Simulation summary

Compound  Symmetry  System  Functional  Remark  Isotropic ²⁹Si hyperfine parameter A_iso [MHz]  Silicon-29 dipolar hyperfine coupling constant (A∥ − A_iso)/2 [MHz]
c-silicon  -  substitutional C dopant neighboring a Co interstitial, charge 0, spin 1/2, about C2v symmetry, nucleus: Si with 4 Si at 2.33 to 2.40 Å and 1 Co at 2.34 Å, 2.34 Å from the atom with the most spin, mean of 2 alike  PBEsol on HSE06 geometries  the isotropic part lacks core polarization  -2.32  -5.43
3C-SiC  F-43m  vacancy of Si, 3C polytype, charge +1, spin 1/2, about C2v symmetry, nucleus: Si with 4 C at 1.85 to 1.90 Å, 1.85 Å from the atom with the most spin, mean of 6 alike  r²SCAN on HSE06 geometries  a lower, rearranged state exists; the state is in doubt; may be spin-contaminated; the isotropic part lacks core polarization  29.8  0.90